Calculated properties

| formula | space group | system | functional | remark | result | experiment |
|---|---|---|---|---|---|---|
| CdZrO2Br2 | P4mm | at 2 GPa | r²SCAN+rVV10 | - | harmonic average of the effective mass of holes over crystal directions 1.552 m_e | - |
| TaWS2Se2 | P3m1 | +1.5% biaxial strain in the (0001) plane | PBE+D3(BJ) | - | lattice strain Δd/d$_0$ of the (0001) planes -0.373 % | - |
| Li$_2$VF$_6$ | No. 164 | - | DFT-r2SCAN | doubtful: the average over energy may be far from the value at the Fermi level itself, and can even change the other way | near-Fermi-level density of states (DOS, window half-width ≈ 0.2 eV) 0.814 states/eV per atom | - |
| alpha-cesium tin tribromide | - | - | WC | - | harmonic average of the effective mass of holes over crystal directions 0.060 m_e | - |
| In$_2$GaAlN$_4$ | No. 8 | - | DFT-PBEsol | - | unit-cell edge length a 12.33 Å; b 3.326 Å; c lattice constant 11.61 Å; mass per unit volume 6.076 g cm⁻³; mean distance to the closest neighbouring atom 1.976 Å; β (conventional cell) 118.6 deg | - |
| PtBi | P63/mmc | on the lattice of PtSb | DFT-PBEsol | - | near-Fermi-level density of states (DOS, window half-width ≈ 0.2 eV) 0.430 states/eV per atom; Fermi velocity averaged over the Fermi surface 9.054 10⁵ m/s | - |
| GaAlP$_2$ | No. 115 | - | DFT-PBE | - | mass per unit volume 3.157 g cm⁻³; mean distance to the closest neighbouring atom 2.382 Å; unit-cell edge length a 3.896 Å; c lattice constant 5.499 Å; ⟨d$_{NN}$⟩ (P site, 4-fold coordination) 2.384 Å | - |
| PbSnS$_2$ | No. 8 | - | GW (G0W0@PBEsol) | doubtful: the step to a band edge, which was taken from another method's bands, may not hold here | calculated band-gap energy 0.2 eV | PbSnS2 (Pnma): optical gap = 1.05 eV |